Calculated properties

crystal & system & functional & remark & copper-63 isotropic hyperfine parameter [MHz] \\
\hline
3C-SiC & point defect Cu$_{Si}$, 3C polytype, charge 0, spin 3/2, about Td symmetry, nucleus: Cu with 4 C at 2.01 Å, part of the defect and with the most spin & DD-PBE0 on HSE06 geometries & transition-metal guests' couplings missed their lab check; much of the isotropic part may be the PAW potential's error; the orbital term is left out, and may be large & -135 \\